NbRuB (niobium ruthenium boride) in P-62m, hexagonal by PET-OMat-S (machine-learned potential) -> bulk modulus B 261 GPa
Cs2Ag2Br5I in Fmm2, orthorhombic by PET-OMat-S (machine-learned potential) -> bulk modulus B 11 GPa
SnGe (tin germanide) in P63/mmc, hexagonal by rev-vdW-DF2 (remark: doubtful: it relaxed to a cell whose proportions differ from the given one's by over 8%) -> bulk modulus B 49 GPa
rock-salt RbI in Fm-3m, at 1 GPa by PBE -> bulk modulus B 14 GPa [lab value: RbI (rock salt, Fm-3m) at ambient pressure: bulk modulus 10.52 GPa (single crystal, 295 K, isothermal, ultrasonic pulse)]